DFT results

When (Ca, Si)-codoped w-AlN with Ca on 8.33% and Si on 8.33% of cation sites ((0001) film, in-plane biaxial strain -3%, a single quasi-random Al$_{40}$Ca$_4$Si$_4$N$_{48}$ configuration, best (lowest) unconstrained path found for reversing P in 48 f.u.) is calculated with DFT-LDA (remark: not checked against measurements), the switching barrier is 91.5 meV per formula unit.